Simulation summary

HSE06, with r²SCAN's spin-orbit correction run on KNaIn2O4 (potassium sodium indium oxide) [R-3m], wavelength: 248, thickness: 2000, diameter: 50, bias: 3, gap: HSE06, bands: semilocal, hole mobility: 1 (remark: with an input set by hand) finished: calculated photodiode band gap = 3.68 eV
HSE06, with r²SCAN's spin-orbit correction run on SiSe2 [Ibam], wavelength: 248, thickness: 2000, diameter: 50, bias: 3, gap: HSE06, bands: semilocal finished: calculated photodiode band gap = 3.25 eV
HSE06, with r²SCAN's spin-orbit correction run on As2TeO8 [Cc], wavelength: 266, thickness: 1200, diameter: 40, bias: 3, gap: HSE06, bands: semilocal finished: calculated photodiode band gap = 3.50 eV
HSE06, with r²SCAN's spin-orbit correction run on Zn2TeS [I-42d], wavelength: 405, thickness: 500, diameter: 20, bias: 1.2, gap: HSE06, bands: semilocal finished: calculated photodiode band gap = 2.30 eV
HSE06, with r²SCAN's spin-orbit correction run on Ba6Y2Al4O15 (barium yttrium aluminum oxide) [P2/c] finished: calculated photodiode band gap = 5.55 eV
HSE06, with r²SCAN's spin-orbit correction run on CaGa2Si2As2 [R-3m] finished: calculated photodiode band gap = 0.73 eV
HSE06, without spin-orbit coupling run on MgAl2S4 (magnesium aluminum sulfide) [R-3m] finished: calculated photodiode band gap = 2.98 eV
HSE06, with r²SCAN's spin-orbit correction run on KSbS2 [C2/c], wavelength: 355, thickness: 2000, diameter: 80, bias: 5, gap: HSE06, bands: semilocal finished: calculated photodiode band gap = 2.12 eV
HSE06, with r²SCAN's spin-orbit correction run on In3PS3 [C2221], wavelength: 355, thickness: 2000, diameter: 50, bias: 3, gap: HSE06, bands: semilocal finished: calculated photodiode band gap = 1.97 eV
HSE06, with r²SCAN's spin-orbit correction run on monoclinic Y2O3 [C2/m], wavelength: 193, thickness: 2000, diameter: 50, bias: 3, gap: HSE06, bands: semilocal finished: calculated photodiode band gap = 5.60 eV
HSE06, with r²SCAN's spin-orbit correction run on ZrSnO4 (zirconium tin oxide) [P2/c], wavelength: 193, thickness: 1200, diameter: 40, bias: 3, gap: HSE06, bands: semilocal finished: calculated photodiode band gap = 4.13 eV
HSE06, without spin-orbit coupling run on CuBS2 [Pca21], wavelength: 343, thickness: 2000, diameter: 80, bias: 5, gap: HSE06, bands: semilocal finished: calculated photodiode band gap = 3.10 eV
HSE06, with r²SCAN's spin-orbit correction run on HfTaN3 (hafnium tantalum nitride) [R-3], wavelength: 355, thickness: 2000, diameter: 80, bias: 5, gap: HSE06, bands: semilocal finished: calculated photodiode band gap = 2.82 eV
HSE06, with r²SCAN's spin-orbit correction run on orthorhombic ZnAs, wavelength: 850, thickness: 600, diameter: 5, bias: 1.2, gap: HSE06, bands: hse06 finished: calculated photodiode band gap = 0.90 eV
HSE06, without spin-orbit coupling run on K2MgH4 [I4/mmm], wavelength: 248, thickness: 2000, diameter: 50, bias: 3, gap: HSE06, bands: semilocal finished: calculated photodiode band gap = 4.50 eV
G₀W₀@r²SCAN, with r²SCAN's spin-orbit correction run on ZnAs2 (zinc arsenide) [P21/c], wavelength: 850, thickness: 600, diameter: 5, bias: 1.2, gap: G0W0, bands: hse06 finished: calculated photodiode band gap = 0.99 eV